Simulation summary

SrCuP (P-6m2), (11-20) face, 10.1-Å-thick slab | HISS+SOC (remark: doubtful: this k-mesh is coarse for a metal) | ionization potential (IP): 3.5 eV
In3Se4 (R-3m), Be substituting for In (3-fold site), 1 in 12 | rVV10 (remark: doubtful) | ΔE_sub: 0.1 eV